Calculated properties

CrO2, (100) film, about 9 Å thick, with Se for the outermost O
functional: DFT (PBEsol)
net magnetic moment: 0.7 μB per atom

monoclinic ordered Hf2Ge0.5Si0.5N4 [C2/m]
functional: SevenNet-l3i5 (machine-learned potential)
volume: 12 Å³ per atom

AlN [Fm-3m], (001) surface, 22.2 Å film
functional: DFT (PBE)
remark: doubtful: it includes the strain energy of another functional's geometry
surface energy: 1.3 J/m²

Bi3GeSbSe8Sn, 2D sheet
functional: DFT-LDA
remark: doubtful
ionization potential: 5.6 eV